2H-stacked MoS2 (P63/mmc) in which germanium substitutes for 2.08% of the sulfur atoms (impurity density 7.7×10²⁰ cm⁻³), bulk layered material, neutral dopants in a periodic supercell, r2SCAN+rVV10 lattice constants of the pristine host by r2SCAN+rVV10 (remark: not checked against measurements) => average linear lattice strain if the cell were allowed to relax -0.182 %, Δc/c upon cell relaxation -1.170 %, basal-plane strain upon cell relaxation 0.312 %, dopant lattice expansion coefficient β = (Δa/a)/N -2.36 Å³, calculated bandgap variation arising from impurity-induced lattice strain alone -0.068 eV
C-doped cubic BN (F-43m) with 3.12% of the B sites substituted (2.7×10²¹ cm⁻³), ordered doping, neutral 3m-symmetry centers, lattice parameters constrained to those of the undoped r2SCAN crystal by r²SCAN (remark: not checked against measurements) => average linear lattice strain if the cell were allowed to relax 0.110 %, dopant lattice expansion coefficient β = (Δa/a)/N 0.42 Å³, calculated bandgap variation arising from impurity-induced lattice strain alone -0.004 eV
2H-WS2 (P63/mmc) with Cl on 2.08% of the S sites (7.7×10²⁰ cm⁻³), bulk layered crystal, periodic array of neutral dopants, at the undoped r2SCAN+rVV10 lattice, site symmetry 3m by r2SCAN+rVV10 (remark: not checked against measurements; another form is close in energy, and other methods may prefer it; rough, as the carriers share unlike valleys) => average linear lattice strain if the cell were allowed to relax -0.053 %, Δc/c upon cell relaxation -0.076 %, basal-plane strain upon cell relaxation -0.042 %, dopant lattice expansion coefficient β = (Δa/a)/N -0.70 Å³, calculated bandgap variation arising from impurity-induced lattice strain alone -0.003 eV
InSb (F-43m) with Se on 6.25% of the Sb sites (9.0×10²⁰ cm⁻³), periodic array of neutral dopants, at the undoped r2SCAN+rVV10 lattice by r²SCAN (remark: not checked against measurements; rough, as the carriers share unlike valleys) => average linear lattice strain if the cell were allowed to relax -0.008 %, dopant lattice expansion coefficient β = (Δa/a)/N -0.09 Å³, calculated bandgap variation arising from impurity-induced lattice strain alone 0.001 eV